## GaRb₃P₂ in No. 15
PBE0@PBE results
calculated Eg (direct): 2.538 eV

## TiHf₂C₃ in No. 139
DFT (LDA) results
cell volume per atom: 11 Å³/atom

## Sn₃SrBa₂O₉ in No. 65
DFT-PBE results
mass density: 6.666 g/cc
mean nearest-neighbor separation: 2.241 angstrom
unit-cell edge length a: 5.876 angstrom
unit cell dimension b: 17.61 angstrom
c: 4.152 angstrom
mean Sn-site bond distance (CN = 6): 2.077 angstrom

## Cr₃ZrN₄ in No. 166
SevenNet-l3i5 (machine-learned potential) results
bulk modulus B: 264 GPa

## Sc₂CdO₄ in No. 227, using the CdIn₂O₄ cell parameters
DFT (LDA) results
calculated band gap: 2.4 eV

## CuPt-ordered InAs₀.₅Sb₀.₅ in No. 160
DFT-PBEsol results
mass density: 5.634 g/cc
mean nearest-neighbor separation: 2.686 angstrom
unit-cell edge length a: 4.460 angstrom
c: 21.88 angstrom
mean In-site bond distance (CN = 4): 2.734 angstrom

## HfMg₇ in No. 225
DFT-PBE results
remark: without LO-TO splitting
highest optical phonon frequency at Γ: 262 cm⁻¹

## In2GaAlN4 in Aem2
DFT-PBE results
ΔE vs. I-4 order: 8.344 meV per atom

## NbZrSr₂O₆ in No. 38, under 2 GPa
PET-OMat-S (machine-learned potential) results
cell volume per atom: 14 Å³/atom

## TiMg₄SiO₈ in No. 156
DFT-PBEsol results
remark: doubtful
me*: 7.53 m0

## AgTa₂ in No. 140
DFT-PBE results
E_f: 0.5 eV/atom

## RuWP₂Br₂ in No. 187
DFT-PBE results
near-Fermi-level density of states (DOS, window half-width ≈ 0.2 eV): 1.196 states/eV per atom